At the r²SCAN shifted to the HSE06 gap level, Sc<sub>3</sub>PdAg<sub>3</sub>O<sub>8</sub> (C2/m) shows a calculated onset above band gap of 0.16 eV, an onset of direct absorption at 10 per μm of 3.06 eV, a direct absorption at 589 nm of 0.00 per μm and an efficiency of an ideal solar cell 0.5 μm thick by direct absorption of 12.6 %.
According to r²SCAN shifted to the HSE06 gap, CuSbOS (Pbcm) has a calculated onset above band gap of 0.19 eV, an onset of direct absorption at 10 per μm of 2.53 eV, a direct absorption at 589 nm of 5.2 per μm and an efficiency of an ideal solar cell 0.5 μm thick by direct absorption of 25.3 %.
According to r²SCAN+rVV10 shifted to the HSE06 gap, HgAgI (Pm) has a calculated onset above band gap of 0.12 eV, an onset of direct absorption at 10 per μm of 1.83 eV, a direct absorption at 589 nm of 18 per μm and an efficiency of an ideal solar cell 0.5 μm thick by direct absorption of 27.1 %.
According to r²SCAN+rVV10 shifted to the HSE06 gap, CuRb<sub>2</sub>HCl<sub>6</sub> (I4/mmm) has a calculated onset above band gap of 0.12 eV, an onset of direct absorption at 10 per μm of 2.15 eV, a direct absorption at 589 nm of 5.1 per μm and an efficiency of an ideal solar cell 0.5 μm thick by direct absorption of 23.1 %.